Computed values

- magnesium-doped wurtzite BeO (50% of cation sites), zero stress, one Be24Mg24O48 special quasirandom structure (SQS): r2SCAN+rVV10 Q_Bader(Be), mean 1.76 e, Q_Bader(Mg), mean 1.73 e, Q_Bader(O), mean -1.75 e
- Be-doped tetragonal (P42/nmc) Hf0.5Zr0.5O2 with Be on 3.12% of cation sites and compensating vacancies on 1.56% of O sites, ε_xx = ε_yy = -2% referred to the polar phase's (001) plane, this phase's own lowest-energy orientation, one SQS realization, Zr16Hf15BeO63: r2SCAN+rVV10 Q_Bader(Be), mean 1.76 e, Q_Bader(Hf), mean 2.73 e, Q_Bader(Zr), mean 2.69 e, Q_Bader(O), mean -1.36 e
- monoclinic (P21/c) ZrO2 with Be on 3.12% of the cation sites and compensating vacancies on 1.56% of the O sites, clamped to the polar phase's (111) plane at 0% biaxial strain, in its own lowest orientation, one quasi-random Zr31BeO63 cell: r2SCAN+rVV10 (remark: the monoclinic phase is strongly distorted) Q_Bader(Be), mean 1.76 e, Q_Bader(Zr), mean 2.69 e, Q_Bader(O), mean -1.35 e
- vacancy-compensated Be-doped Pca2₁ ZrO2, Be on 6.25% of cation sites and vacancies on 3.12% of O sites, zero stress, one Zr30Be2O62 special quasirandom structure (SQS): r2SCAN+rVV10 Q_Bader(Be), mean 1.75 e, Q_Bader(Zr), mean 2.69 e, Q_Bader(O), mean -1.36 e
- Be-doped m-Hf0.5Zr0.5O2 (P21/c), 3.12 cat% Be, with 1.56% compensating O vacancies, zero stress, one Zr16Hf15BeO63 special quasirandom structure (SQS): r2SCAN+rVV10 Q_Bader(Be), mean 1.76 e, Q_Bader(Hf), mean 2.72 e, Q_Bader(Zr), mean 2.68 e, Q_Bader(O), mean -1.36 e